Calculated properties

Al₂SbAs (space group #115), Pb_Al, ordered phase of the alloy; r2SCAN+rVV10 with HSE06 band edges (remark: this method missed its lab check on levels); zero-phonon line for hole capture in charge state 0: 1.01 eV; Franck–Condon shift for hole capture at charge 0: 0.22 eV; average phonon energy for hole capture in charge state 0: 23 meV; lower limit on the Huang–Rhys factor for hole capture by a center of charge 0: 9.5; classical hole capture barrier (q = 0): 0.72 eV; free-to-bound emission linewidth at 300 K (hole capture in charge state 0): 0.26 eV
Ta₂AlC (space group #194), Sc diffusion via vacancies, begun from Sc on an Al site and an Al vacancy, lowest pair configuration with Sc relocated to an Ta site; r²SCAN (remark: not checked against measurements; activation energies built on it missed their lab check); barrier to migration parallel to the (001) plane: 1.25 eV; highest transition-state energy among the impurity hops, referenced to the ground-state impurity–vacancy complex: 1.25 eV
clean Co(0001), F atom (bonded to Hf, and to Co of the surface; one of 2 alike) of intact adsorbed HfF4, θ = 1.19 nm⁻²; r2SCAN on r2SCAN+rVV10 geometries; Bader charge on F in the ground state: -0.74 e; final-state Bader charge of F, including the core-hole charge: -0.04 e; adsorbate's uptake of Bader electrons in response to core ionisation (overstates the charge transfer): 0.42
the gas-phase dissociation HfCl3(NCO) → HfCl3 + NCO; CCSD(T)//ωB97X-D3(BJ) (remark: not checked against measurements); ΔE_diss(0 K): 5.45 eV